[B3LYP-D4/C-PCM] aqueous reaction in which the ClO⁻ anion oxidizes the germanium–silicon bond of the SiGe model cluster GeH₂(SiH₃)-SiH₃, one-step oxidation pathway at c_etchant = 1 M, model with 3 additional explicit H₂O (remark: this method missed its lab check; ωB97M-V's barriers for Ge and SiGe are far above those from measured etch rates): increase in Gibbs energy at 25 °C across the pair of points setting the barrier in ωB97M-V = 56.1 kJ mol⁻¹
[B3LYP-D4/C-PCM] aqueous oxidation of the Si-Si bond of Si(SiH3)(CH3)(OH)-SiH3 (a cluster model of silicon with carbon) by H2O2, reactants plus 3 explicit H2O, etchant conc. 1 M, multistep oxidative route (remark: this method missed its lab check): increase in Gibbs energy at 25 °C across the pair of points setting the barrier in ωB97M-V = 111.4 kJ mol⁻¹
[B3LYP-D4/C-PCM] the aqueous cleavage of the Si-O bond of Si(C3H7)(OH)2-OSiH3 (a cluster model of a low-k film or a silane's monolayer) by F⁻, 3 further explicit waters, etchant at 1 mol/L, associative path (remark: this method missed its lab check): increase in Gibbs energy at 25 °C across the pair of points setting the barrier in ωB97M-V = 82.2 kJ mol⁻¹
[B3LYP-D4/C-PCM] the aqueous cleavage of the Ge-O bond of Ge(OGeH3)(OH)2-OGeH3 (a cluster model of GeO2) by H2O2 (keeping its O-O bond), 3 further explicit waters, etchant at 1 mol/L, associative path (remark: this method missed its lab check; a lower path may exist): increase in Gibbs energy at 25 °C across the pair of points setting the barrier in ωB97M-V = 67.8 kJ mol⁻¹
[B3LYP-D4/C-PCM] the aqueous cleavage of the Si-O bond of Si(CH3)3-OSi(OH)3 (a cluster model of a silylated oxide or low-k film) by OH⁻, 3 further explicit waters, etchant at 1 mol/L, associative path (remark: this method missed its lab check): increase in Gibbs energy at 25 °C across the pair of points setting the barrier in ωB97M-V = 98.2 kJ mol⁻¹
[B3LYP-D4/C-PCM] oxidative attack of the HO₂⁻ ion in water on the Si–Si bond of SiH₂-Si at a (100)-type edge of the hydrogen-terminated Si10 cage model of silicon, reactants plus 3 explicit H2O, etchant conc. 1 M, multistep oxidative route (remark: this method missed its lab check): increase in Gibbs energy at 25 °C across the pair of points setting the barrier in ωB97M-V = 57.6 kJ mol⁻¹
[B3LYP-D4/C-PCM] the aqueous cleavage of the B-O bond of [B(OH)3-OH]⁻ by H2O2 (keeping its O-O bond), 3 further explicit waters, etchant at 1 mol/L, dissociative path (remark: this method missed its lab check): increase in Gibbs energy at 25 °C across the pair of points setting the barrier in ωB97M-V = 37.6 kJ mol⁻¹
[B3LYP-D4/C-PCM] the aqueous cleavage of the Ge-Si bond of GeH2(SiH3)-SiH3 (a cluster model of SiGe) by H3PO4, 3 further explicit waters, etchant at 1 mol/L, direct path with no adduct (remark: this method missed its lab check; ωB97M-V's barriers for Ge and SiGe are far above those from measured etch rates): increase in Gibbs energy at 25 °C across the pair of points setting the barrier in ωB97M-V = 190.6 kJ mol⁻¹
[B3LYP-D4/C-PCM] aqueous-phase attack of the OH⁻ ion that cleaves the Si–N bond of Si(NH₂)F₂-NHSiH₃ (a cluster representing silicon nitride), plus 3 explicit H2O, etchant conc. 1 M, proceeding associatively (remark: this method missed its lab check; ωB97M-V's Si-N barriers are far below those from measured etch rates): increase in Gibbs energy at 25 °C across the pair of points setting the barrier in ωB97M-V = 48.8 kJ mol⁻¹
[B3LYP-D4/C-PCM] aqueous-phase scission of the titanium–oxygen bond in Ti(OH)₂F-OTi(OH)₃ (a molecular model for TiO₂) by the OH⁻ ion, hydrolytic pathway, 1 M etchant, 3 added explicit waters (remark: this method missed its lab check; the metal has fewer neighbors than in many solids, so may react far more easily than its film; the metal may hold too few waters; ωB97M-V's barriers on metals are below measured ones; forms with a further bridge, which can be much lower, were left out): increase in Gibbs energy at 25 °C across the pair of points setting the barrier in ωB97M-V = 50.2 kJ mol⁻¹
[B3LYP-D4/C-PCM] the aqueous cleavage of the Si-N bond of Si(NHSiH3)(OSiH3)(OH)-NHSiH3 (a cluster model of silicon oxynitride) by HF, 3 further explicit waters, etchant at 1 mol/L, associative path (remark: this method missed its lab check; ωB97M-V's Si-N barriers are far below those from measured etch rates): increase in Gibbs energy at 25 °C across the pair of points setting the barrier in ωB97M-V = 50.7 kJ mol⁻¹
[B3LYP-D4/C-PCM] the aqueous cleavage of the Si-O bond of Si(OH)2F-OSi(OH)3 (a cluster model of SiO2) by OH⁻, 3 further explicit waters, etchant at 1 mol/L, associative path (remark: this method missed its lab check): increase in Gibbs energy at 25 °C across the pair of points setting the barrier in ωB97M-V = 36.7 kJ mol⁻¹
[B3LYP-D4/C-PCM] aqueous-phase attack of the OH⁻ ion that cleaves the Si–N bond of Si(NHSiH₃)₃-NH₂ (a cluster representing silicon nitride), plus 3 explicit H2O, etchant conc. 1 M, proceeding associatively (remark: this method missed its lab check; ωB97M-V's Si-N barriers are far below those from measured etch rates): increase in Gibbs energy at 25 °C across the pair of points setting the barrier in ωB97M-V = 64.4 kJ mol⁻¹
[B3LYP-D4/C-PCM] Ge-Ge bond-breaking step in germanium etching by aqueous F⁻ (cluster model GeH(GeH₃)F-GeH₃), plus 3 explicit H2O, etchant conc. 1 M, proceeding associatively (remark: this method missed its lab check; ωB97M-V's barriers for Ge and SiGe are far above those from measured etch rates): increase in Gibbs energy at 25 °C across the pair of points setting the barrier in ωB97M-V = 142.9 kJ mol⁻¹
[B3LYP-D4/C-PCM] aqueous-phase scission of the vanadium–oxygen bond in VO(OH)₂-OVO(OH)₂ (a molecular model for V₂O₅) by the OH⁻ ion, hydrolytic pathway, 1 M etchant, 3 added explicit waters (remark: this method missed its lab check; the metal has fewer neighbors than in many solids, so may react far more easily than its film; the metal may hold too few waters; ωB97M-V's barriers on metals are below measured ones; forms with a further bridge, which can be much lower, were left out): increase in Gibbs energy at 25 °C across the pair of points setting the barrier in ωB97M-V = 48.5 kJ mol⁻¹
[B3LYP-D4/C-PCM] reaction of SiF₃-OPO(OH)₂ (phosphosilicate glass model cluster) with OH⁻ in water to break the Si–O bond, plus 3 explicit H2O, etchant conc. 1 M, proceeding associatively (remark: this method missed its lab check): increase in Gibbs energy at 25 °C across the pair of points setting the barrier in ωB97M-V = 28.8 kJ mol⁻¹
[B3LYP-D4/C-PCM] nucleophilic attack by F⁻(aq) on the SiON model cluster Si(OSiH₃)(NH₂)₂-NHSiH₃ with rupture of the Si–N bond, plus 3 explicit H2O, etchant conc. 1 M, proceeding associatively (remark: this method missed its lab check; ωB97M-V's Si-N barriers are far below those from measured etch rates): increase in Gibbs energy at 25 °C across the pair of points setting the barrier in ωB97M-V = 88.3 kJ mol⁻¹
[B3LYP-D4/C-PCM] NH₃-assisted hydrolysis of the Si–O bond in the SiO₂ cluster model Si(OSiH₃)(OH)₂-OSiH₃ in aqueous solution, plus 3 explicit H2O, etchant conc. 1 M, proceeding associatively (remark: this method missed its lab check): increase in Gibbs energy at 25 °C across the pair of points setting the barrier in ωB97M-V = 70.3 kJ mol⁻¹
[B3LYP-D4/C-PCM] the aqueous cleavage of the Ge-Si bond of GeH(SiH3)2-SiH3 (a cluster model of SiGe) by OH⁻, 3 further explicit waters, etchant at 1 mol/L, direct path with no adduct (remark: this method missed its lab check; ωB97M-V's barriers for Ge and SiGe are far above those from measured etch rates): increase in Gibbs energy at 25 °C across the pair of points setting the barrier in ωB97M-V = 127.8 kJ mol⁻¹
[B3LYP-D4/C-PCM] Si–O bond cleavage by aqueous OH⁻ in the low-k organosilicate cluster model Si(CH₃)₂(OH)-OSiH₃, plus 3 explicit H2O, etchant conc. 1 M, proceeding associatively (remark: this method missed its lab check): increase in Gibbs energy at 25 °C across the pair of points setting the barrier in ωB97M-V = 75.9 kJ mol⁻¹
[B3LYP-D4/C-PCM] the aqueous cleavage of the Si-O bond of SiF3-OB(OH)3⁻ (a cluster model of borosilicate glass) by OH⁻, 3 further explicit waters, etchant at 1 mol/L, associative path (remark: this method missed its lab check; continuum solvation is poor at so high a charge): increase in Gibbs energy at 25 °C across the pair of points setting the barrier in ωB97M-V = 65.5 kJ mol⁻¹
[B3LYP-D4/C-PCM] OH⁻-mediated Ge–O cleavage of Ge(OH)₂F-OSiH₃, a cluster model of oxidized SiGe, in aqueous solution, plus 3 explicit H2O, etchant conc. 1 M, proceeding associatively (remark: this method missed its lab check): increase in Gibbs energy at 25 °C across the pair of points setting the barrier in ωB97M-V = 44.3 kJ mol⁻¹
[B3LYP-D4/C-PCM] aqueous-phase reaction of SiH₃–NHSiH₃ (hydrogen-rich nitride or polysilazane cluster model) with HF plus H₃O⁺ that breaks the Si–N bond, with 3 extra water molecules treated explicitly, 1 mol L⁻¹ preassembled etchant, via an associative pathway (remark: this method missed its lab check; ωB97M-V's Si-N barriers are far below those from measured etch rates): increase in Gibbs energy at 25 °C across the pair of points setting the barrier in ωB97M-V = 36.2 kJ mol⁻¹
[B3LYP-D4/C-PCM] aqueous-phase scission of the germanium–sulfur bond in GeH₂(OH)-SGeH₃ (a molecular model for GeS₂) by the OH⁻ ion, plus 3 explicit H2O, etchant conc. 1 M, proceeding associatively (remark: this method missed its lab check): increase in Gibbs energy at 25 °C across the pair of points setting the barrier in ωB97M-V = 49.7 kJ mol⁻¹
[B3LYP-D4/C-PCM] In–Sb oxidation by Br₂(aq) in InSb modeled as the InCl₂(H₂O)-SbH₂ cluster, one-step oxidation pathway at c_etchant = 1 M, model with 3 additional explicit H₂O (remark: this method missed its lab check; rough, as its top isn't a saddle; B3LYP-D4 and ωB97M-V disagree, so the saddle may be misplaced; the metal has fewer neighbors than in many solids, so may react far more easily than its film; the metal may hold too few waters; ωB97M-V's barriers on metals are below measured ones): increase in Gibbs energy at 25 °C across the pair of points setting the barrier in ωB97M-V = -0.1 kJ mol⁻¹
[B3LYP-D4/C-PCM] cleavage of the Si–H bond in the Si(GeH₃)₂(SiH₃)–H cluster model of SiGe by OH⁻ in aqueous solution, plus 3 explicit H2O, etchant conc. 1 M, proceeding associatively (remark: this method missed its lab check): increase in Gibbs energy at 25 °C across the pair of points setting the barrier in ωB97M-V = 98.3 kJ mol⁻¹
[B3LYP-D4/C-PCM] aqueous-phase scission of the aluminum–oxygen bond in Al(OH)₂(H₂O)-OAl(OH)₂(H₂O) (a molecular model for Al₂O₃) by the OH⁻ ion, hydrolytic pathway, 1 M etchant, 3 added explicit waters (remark: this method missed its lab check; the metal has fewer neighbors than in many solids, so may react far more easily than its film; the metal may hold too few waters; ωB97M-V's barriers on metals are below measured ones; forms with a further bridge, which can be much lower, were left out): increase in Gibbs energy at 25 °C across the pair of points setting the barrier in ωB97M-V = 34.3 kJ mol⁻¹
[B3LYP-D4/C-PCM] aqueous Si-Sn oxidation by CH3CO3H (SiGeSn cluster model: SiH₃-SnH₃), one-step oxidation pathway at c_etchant = 1 M, model with 3 additional explicit H₂O (remark: this method missed its lab check): increase in Gibbs energy at 25 °C across the pair of points setting the barrier in ωB97M-V = 97.9 kJ mol⁻¹
[B3LYP-D4/C-PCM] the aqueous cleavage of the Si-F bond of Si(OH)3-F by water, 3 further explicit waters, in pure water, associative path (remark: this method missed its lab check): increase in Gibbs energy at 25 °C across the pair of points setting the barrier in ωB97M-V = 71.4 kJ mol⁻¹
[B3LYP-D4/C-PCM] the aqueous cleavage of the Si-H bond of Si(OSiH3)3-H (a cluster model of silicon's native oxide) by HF with acetic acid, 3 further explicit waters, etchant at 1 mol/L, its parts already together, associative path (remark: this method missed its lab check): increase in Gibbs energy at 25 °C across the pair of points setting the barrier in ωB97M-V = 99.6 kJ mol⁻¹
[B3LYP-D4/C-PCM] aqueous Ge-Si oxidation by CH3CO3H (SiGe cluster model: GeHF₂-SiH₃), reactants plus 3 explicit H2O, etchant conc. 1 M, multistep oxidative route (remark: this method missed its lab check; ωB97M-V's barriers for Ge and SiGe are far above those from measured etch rates): increase in Gibbs energy at 25 °C across the pair of points setting the barrier in ωB97M-V = 74.9 kJ mol⁻¹
[B3LYP-D4/C-PCM] the aqueous cleavage of the B-O bond of B(OH)2-OSi(OH)3 (a cluster model of borosilicate glass) by HF with HCl, 3 further explicit waters, etchant at 1 mol/L, its parts already together, associative path (remark: this method missed its lab check): increase in Gibbs energy at 25 °C across the pair of points setting the barrier in ωB97M-V = 30.1 kJ mol⁻¹